rev-vdW-DF2//r2SCAN+rVV10 predicts that the etch step *Al + *NH2 + HF(g) → *Al-F + NH3(g) (HF turning NH2 into NH3; once the site has reacted with 1 HF) on OH/H-terminated AlN(10-10) (one OH per surface Al, one H per surface N) (cell area 0.93 nm²) (remark: not checked against measurements; the surface is metastable, as it has a lower form) has an adsorption energy before reaction (negative if bound) of -0.72 eV, a reaction energy (from the separated reactants to the separated products) of -1.26 eV and a reaction energy (from the separated reactants to the separated products, at the best site found) of -1.26 eV.
r2SCAN gives Hf on Al's site in rhombohedral LaAlO3 in R-3c (charge +1) a Bader charge of O (mean over 6 atoms 2.0 Å from the defect's centre) of -1.45 e, a Bader charge of La (mean over 8 atoms 3.4 Å from the defect's centre) of 2.15 e, a Bader charge of Al (one atom 3.8 Å from the defect's centre) of 2.52 e and a Bader charge of Al (one atom 5.4 Å from the defect's centre) of 2.52 e.
rev-vdW-DF2 gives HCl(ads) → Cl(ads) + H(ads) on Mo(321) with 7.2 Cl atoms per nm² preadsorbed (supercell area of 1.11 nm²) (remark: this method missed its lab check on clean surfaces' barriers; the saddle has no imaginary mode on a rigid slab; the saddle is mainly another motion than the bond's breaking; the top lies below the separated reactants or products) an activation barrier from the adsorbed reactant of -0.01 eV and a reverse activation barrier from the separately adsorbed products of 2.05 eV.
HSE06 predicts that V_O in a-In-Ga-Sn-O (In:Ga:Sn = 1:1:1) (remark: a learned potential made the glass; not checked against measurements; the RPA puts such levels lower in energy; some of its traps are shallow in r2SCAN, and may ionise in a larger cell) has a standard deviation over sites of the transition level (+2/0) of 0.46 eV, a standard deviation over sites of the transition level (+2/0, after any downhill hop at each charge) of 0.45 eV and a standard deviation over sites of the transition level (+2/0, with both charges kept at one site) of 0.35 eV.
HSE06 ΔSCF on r2SCAN geometries gives a Zn atom (neighbours O at 1.87, 1.96, 1.99 and 1.99 Å; nearest metal Zn at 2.84 Å) in Ga-Zn-O in the amorphous phase (Ga:Zn at. ratio 1:1) (pristine structure from quench run 6) (remark: not checked against measurements; a learned potential made the glass) a core-level Zn 2p binding-energy shift (relative to its element's mean in the defect-free film) of 0.16 eV.
rev-vdW-DF2 predicts that SiIN(C(CH3)(NCH3))(CH3) adsorbed on Co/Si-terminated CoSi2(110) has a N-Si bond length within the adsorbate of 1.71 Å and a Si-I bond length within the adsorbate of 2.50 Å.
r2SCAN+SOC + Boltzmann transport with a constant mean free path gives La5Cu4As4O4Cl2 in I4/mmm (r²SCAN geometry) (remark: not checked against measurements) a transverse orbital magnetoresistance Δρ/ρ (averaged over three axes, with field times mean free path at 100 T nm) of 3.9 %, a transverse orbital magnetoresistance Δρ/ρ (averaged over three axes, with field times mean free path at 1000 T nm) of 150 %, a longitudinal orbital magnetoresistance Δρ/ρ (averaged over three axes, with field times mean free path at 100 T nm) of 2.7 % and a longitudinal orbital magnetoresistance Δρ/ρ (averaged over three axes, with field times mean free path at 1000 T nm) of 20 %.
r2SCAN+rVV10 predicts that polar orthorhombic (Pca21) Hf0.5Zr0.5O2 with N on 3.12% of the anion sites and compensating vacancies on 1.56% of the O sites (clamped to the polar phase's (001) plane at -2% biaxial strain, in its own lowest orientation, one quasi-random Hf16Zr16O61N2 cell) (remark: not checked against measurements) has an energy relative to the polar Pca21 film of -26.7 meV per formula unit.
PBEsol gives Ta54Al36N10 in amorphous form (from a melt-quench simulation) (remark: a learned potential made the glass) a density of 11.4 g/cm³.
DD-RSH-CAM predicts that Sn_As in ordered AlSb0.125As0.875 in F-43m (ordered alloy, 24g Wyckoff site, 4-fold Al coordination, average bond length 2.47 Å) (remark: this method missed its lab check) has a transition level above valence band (+1/0) of 0.38 eV, a transition level below conduction band (+1/0) of 1.41 eV, a transition level above valence band (0/-1) of 0.84 eV and a transition level below conduction band (0/-1) of 0.94 eV.
LDA predicts that polar orthorhombic (space group No. 29) Hf0.5Zr0.5O2 co-substituted with Al (6.25% of cation sites) and Gd (6.25% of cation sites) plus compensating O-site vacancies (3.12% of O sites) (zero stress, one Hf14Zr14Al2Gd2O62 SQS supercell, coherent switching, oxygen moving across the cation planes, Pbcm pathway) (remark: not checked against measurements) has a switching barrier of 141.0 meV per formula unit, an energy of the reversed state relative to the start, with the dopants left in place of 3.9 meV per formula unit and a spontaneous polarization (half the charge switched along c) of 77.2 μC/cm².
HSE06 predicts that the (C_O + Sn_Hf) complex in monoclinic hafnium oxide (charge +1, spin 1/2, on the O site with 3 Hf at a mean 2.08 Å, about C1 symmetry, nucleus: Sn with 5 O at 2.06 to 2.19 Å and 1 C at 2.14 Å, part of the defect, 2.14 Å from the atom with the most spin) (remark: this charge is never the stable one; the isotropic part lacks core polarization) has a principal ¹¹⁹Sn hyperfine value (smallest in size) of 724 MHz, a principal ¹¹⁹Sn hyperfine value (middle in size) of 734 MHz and a principal ¹¹⁹Sn hyperfine value (largest in size) of 758 MHz.
r2SCAN+rVV10 gives a shorted parallel-plate capacitor made of (0001)-oriented WZ Zn0.67Mg0.33O and (111)-oriented, titanium-terminated TiC electrodes (8 cation planes thick, ordered alloy with zigzag chains of the rarer cation, rock-salt TiC strained to fit the film, single domain, at the interface that the polarization points away from) (remark: not checked against measurements; the electrode is strained by up to 6.1%; an interface reacted) an areal density of contacts from the film's Mg to the electrode's Ti of 11.0 per nm², a shortest length of contacts from the film's Mg to the electrode's Ti of 3.27 Å and a mean length of contacts from the film's Mg to the electrode's Ti of 3.27 Å.
HSE06 on r2SCAN geometries predicts that an O atom (bonded to 2 Ga and 2 Zn; to 1 Ga and 2 Zn without the defect; 3.62 Å from the defect) at an O vacancy (charge +2; the missing O was bonded to 1 Ga and 3 Zn; nearest metals Zn at 2.0 Å, Zn at 2.1 Å, Zn at 2.1 Å, Ga at 2.5 Å and Zn at 3.2 Å) in amorphous In-Ga-Zn oxide (In:Ga:Zn = 1:3:6) (remark: such values missed their lab check; a learned potential made the glass) has a quadrupole coupling C_Q of ¹⁷O of -1.98 MHz.
ωB97X-D3(BJ) gives gaseous W(CO)4(thf) (name: tetracarbonyl(tetrahydrofuran)tungsten) a Hirshfeld charge on the W atom of 0.12 e, a least positive Hirshfeld charge on one carbonyl ligand of -0.15 e, a most positive Hirshfeld charge on one carbonyl ligand of -0.07 e and a Hirshfeld charge on the tetrahydrofuran ligand of 0.32 e.
HSE06 ΔSCF on r2SCAN+rVV10 geometries gives a Ga atom (in C2H6Ga; bonded to 2 C, and to 2 O of the surface) of reacted GaMe3 (split into C2H6Ga (on O) and CH3 (on Ga)) on bare (010)-oriented β-Ga2O3 surface (θ = 0.73 nm⁻²) (remark: its lab check passed, but had no case like this; the surface is metastable, as it has a lower form; other products may be lower) a core-level Ga 2p3/2 binding-energy shift (relative to the substrate's own line) of -0.28 eV.
LC-ωPBE gives a near-interface N dangling bond back-bonded to two Al and one Ga for Si3N4 on polar Al0.25Ga0.75N faces (0.8 Å into the Al0.25Ga0.75N from interface 2, the N face, (000-1), of Al0.25Ga0.75N against Si3N4, total charge 0, reaction: N• + H2 → N-H + H) (remark: one path at one site in one model; not checked against measurements) a reaction energy from separated reactants to separated products of -0.41 eV.
r2SCAN+rVV10 predicts that the reaction O-SiH3* + tBuOH → O-SiH2(OtBu)* + H2 (co-reactant's ligand exchange; following O-H* + SiH3(NiPr2) → O-SiH3* + HNiPr2; the grafted Si is bonded to one O of the surface) on α-cristobalite SiO2(101) with 4.9 single silanols per nm² (1.63 nm² cell) has a length of the new Si-O bond in the product of 1.64 Å and a length of the new H-O bond in the product of 0.99 Å.
r2SCAN gives a free-standing 1.12 nm thick (0001) film of Re in P63/mmc (5 atomic layers) (remark: not checked against measurements) an excess energy over the bulk crystal (0 K) of 0.467 eV/atom and an excess energy per nominal surface area (0 K) of 2.84 J/m².
r2SCAN gives Co at the Σ3(111)[1-10] coherent twin boundary in fcc Rh (substitutional at Rh site, 1.33 solute atoms/nm²) a shortest Co-Rh distance of 2.66 Å, a Bader charge of the Co solute of 0.48 e, an expansion normal to the boundary, relative to the clean one of -0.02 Å and a magnetic moment of the Co solute of 2.20 μB.
harmonic transition-state theory on r2SCAN+rVV10//rev-vdW-DF2 predicts that the dissociation step Mo(NH3)P(PF3)(ad) → MoP(PF3)(ad) + NH3(ad) on β-Mo2N(001) with mixed Mo/N termination (remark: the same calculation in rev-vdW-DF2 missed its lab check on barriers) has a log10 of the forward rate constant in s⁻¹ (200 °C) of 6.3, a log10 of the forward rate constant in s⁻¹ (300 °C) of 7.6 and a log10 of the forward rate constant in s⁻¹ (400 °C) of 8.5.
LAK on r2SCAN geometries gives anatase TiO2 (I41/amd) containing 1.8×10²¹ cm⁻³ substitutional Ta on Ti sites (6.25% site fraction) (periodic dopants in the neutral charge state, lattice vectors of the r2SCAN-relaxed undoped host, spin-orbit effects omitted) (remark: not checked against measurements) a band velocity relative to the undoped band's (corrected for the array's band folding, at the Fermi surface) of 1.01, a spectral weight kept by the unfolded band (at the Fermi surface) of 99 %, a share of the band on Ta (at the Fermi surface) of 2.4 % and a share of the band on the replaced atom before doping (at the Fermi surface) of 6.0 %.
HSE06 predicts that Ru_Si in 4H-silicon carbide in P6_3mc (polytype 4H, h site of the Si sublattice, defect charge +1, spin moment 1 μ_B) (remark: rough, as its electronic state depends on the k-points) has a distance from Ru to C (the 3 nearest C) of 1.95 Å and a distance from Ru to C (the 4th nearest C) of 1.97 Å.
harmonic transition-state theory on RPBE//rev-vdW-DF2 predicts that the reaction Ru(CH2CHCHCH2)(PhEt)* → Ru(cyclo[C(CHCH3)CHCHCHCHCH])(CH2CHCHCH2)* + H* on Ru(0001) precovered with 5.0 O per nm² (1.59 nm² cell, PhEt: ethylbenzene) (remark: a pose with a barely broken bond is lower; an adsorbed state may be short-lived; may be too fast, as any rise to the separated fragments isn't counted; the reactant is unbound in this method, so this means little) has a log10 of the forward rate constant in s⁻¹ (200 °C) of 9.9, a log10 of the forward rate constant in s⁻¹ (300 °C) of 10.5 and a log10 of the forward rate constant in s⁻¹ (400 °C) of 11.0.
collision-limit rate theory on ωB97M-V//ωB97X-D3(BJ) predicts that the gas-phase ligand-exchange reaction TaH(CH3O)4 + AlH3 → TaH2(CH3O)3 + AlH2(CH3O) (remark: not checked against measurements; no saddle was found, and the real rate may be far lower; the pair may be trapped as a complex) has a log10 of an upper bound on the rate constant in cm³ molecule⁻¹ s⁻¹ (100 °C, high-pressure limit) of -9.6, a log10 of an upper bound on the rate constant in cm³ molecule⁻¹ s⁻¹ (200 °C, high-pressure limit) of -9.4, a log10 of an upper bound on the rate constant in cm³ molecule⁻¹ s⁻¹ (300 °C, high-pressure limit) of -9.3 and a log10 of an upper bound on the rate constant in cm³ molecule⁻¹ s⁻¹ (400 °C, high-pressure limit) of -9.3.
RPBE//rev-vdW-DF2 gives the growth of solid Mo5Si3 from vapor-phase reactants (5 Mo(CO)6 + 3 SiH3CH3 → Mo5Si3 + 30 CO↑ + 3 H2↑ + 3 CH4↑) (remark: this method missed its lab check, putting depositions too far uphill) an electronic reaction energy of 18.68 eV, a reaction free energy with each gas at 1 bar (200 °C) of -1.36 eV, a reaction free energy with each gas at 1 bar (300 °C) of -5.19 eV and a reaction free energy with each gas at 1 bar (400 °C) of -8.98 eV.
RPBE on rescaled rev-vdW-DF2 geometries gives in-diffusion of F at Si/Ti-terminated C54-TiSi2(131) (axes a < b < c, the most weakly bound atom of an adsorbed layer of 5.4 F atoms/nm² (4 per cell), with the others left on the surface, from its most stable site up to 2.15 Å deep to that 2.15 to 4.3 Å deep) (remark: not checked against measurements; the saddle leads to a state with a displaced host atom; not the effective barrier, as the route passes a lower minimum that would trap the atom) an energy of the saddle point relative to the starting site (without zero-point energy) of 1.82 eV.
HSE06 on r2SCAN geometries predicts that an O atom (bonded to 1 In and 4 Zn; 2.77 Å from the defect) at an O vacancy holding one H (charge -1; as H on metal; the missing O was bonded to 1 In and 3 Zn; nearest metals Zn at 1.9 Å, Zn at 2.0 Å, Zn at 2.1 Å, In at 2.2 Å and Zn at 3.1 Å) in In-Zn-O in the amorphous phase (In:Zn at. ratio 1:3) (remark: such values missed their lab check; a learned potential made the glass; it may ionize in a larger cell; metals trap two of the electrons, and in HSE06 such forms are almost never as stable as charge +1) has a quadrupole coupling C_Q of ¹⁷O of -1.76 MHz.
HSE06 ΔSCF on r2SCAN geometries predicts that Cl on O's site next to La on Al's site in alpha-Al2O3 in R-3c (charge +1, atom: Al with 5 O at 1.78 to 2.01 Å and 1 Cl at 2.14 Å, 2.1 Å from the defect) (remark: such values missed their lab check, which had only other elements) has a core-level Al 2p binding-energy shift (relative to the perfect crystal) of 0.37 eV.
rev-vdW-DF2 predicts that RuAl(110) slab, Al/Ru-terminated, with adsorbed atomic C (remark: this method missed its lab check) has a formation energy (against CH4(g) and H2(g)) of 1.25 eV.
DD-PBE0 on HSE06 geometries predicts that the (Mg_Hf + W_Hf) complex in ordered Hf0.5Zr0.5O2 in Pc (polar orthorhombic phase, Hf and Zr in alternate (001) planes, charge +1, spin 1/2, about C1 symmetry, nucleus: O with 1 Mg at 2.10 Å, 1 Hf at 2.28 Å and 1 Zr at 2.28 Å, with the most spin) has an isotropic ¹⁷O hyperfine coupling a of -44.8 MHz, an axial ¹⁷O hyperfine coupling b (A∥ = a + 2b) of -127 MHz, a quadrupole coupling eQVzz/h of ¹⁷O of -14.6 MHz and a net spin on the atom (in its Voronoi cell) of 0.859 electrons.
PBEsol gives rock salt Al0.75Sc0.25N with As on 2.08% of the anion sites (fully relaxed Al36Sc12N47As supercell, one special quasi-random structure) (remark: the same calculation in r2SCAN+rVV10 missed its lab check) an energy relative to the wurtzite phase of 138.9 meV per formula unit.